First-principles data

According to r2SCAN+rVV10, triclinic Y2TaTe5 (space group P-1, No. 2) has a formation energy per atom of -1.10 eV per atom.
At the DFT-r2SCAN level, Ti3Mn4Sb (space group Im-3m) shows a formation energy per atom of -0.14 eV per atom.
According to DFT-r2SCAN, tetragonal Sn (space group I4/mmm, No. 139) (spin-unpolarized) has a formation energy per atom of 0.15 eV per atom. In the lab, Sn (gray, Fd-3m) shows a formation enthalpy of -2 kJ/mol (298.15 K).
According to DFT-r2SCAN, tetragonal YCu3O3 (space group P4/nmm, No. 129) has a formation energy per atom of -1.50 eV per atom.
At the r2SCAN+D4 level, LiHgBi (space group Pnma) shows a formation energy per atom of -0.24 eV per atom.
At the DFT-r2SCAN level, triclinic Li2Zn3P2H2 (space group P1, No. 1) shows a formation energy per atom of -0.40 eV per atom.
At the r2SCAN+rVV10 level, FeInIrS5 (space group P3m1) shows a formation energy per atom of -0.45 eV per atom.
According to DFT-r2SCAN, orthorhombic NbCuSiSb (space group Cmcm, No. 63) has a formation energy per atom of -0.33 eV per atom.
According to DFT-r2SCAN, tetragonal HfMoN (space group P4/nmm, No. 129) has a formation energy per atom of -1.28 eV per atom.
According to DFT-r2SCAN, Sc3B4C (space group Cm) has a formation energy per atom of -0.79 eV per atom.
According to DFT-r2SCAN, tetragonal scheelite BiVO4 (space group I41/a) has a formation energy per atom of -2.12 eV per atom.
According to DFT-r2SCAN, WMn2B2C (space group Cmmm) has a formation energy per atom of -0.28 eV per atom.